{"compound": "tetragonal NiSrSi3", "space_group": "I4mm", "method": "r2SCAN", "relative change in cell parameter a (%) for a relative volume change of 1%": 0.35, "linear strain along c (%) per 1% increase in volume": 0.29}
{"compound": "GdAlO3", "space_group": "R-3c", "method": "r2SCAN", "relative change in cell parameter a (%) for a relative volume change of 1%": 0.32, "linear strain along c (%) per 1% increase in volume": 0.37}
{"compound": "anti-Ruddlesden-Popper Bi2Ba4O", "method": "r²SCAN+rVV10", "relative change in cell parameter a (%) for a relative volume change of 1%": 0.30, "linear strain along c (%) per 1% increase in volume": 0.39}
{"compound": "orthorhombic CoAs", "space_group": "Pnma", "method": "r2SCAN", "relative change in cell parameter a (%) for a relative volume change of 1%": 0.24, "percentage b-axis strain at 1% volumetric strain": 0.31, "linear strain along c (%) per 1% increase in volume": 0.45}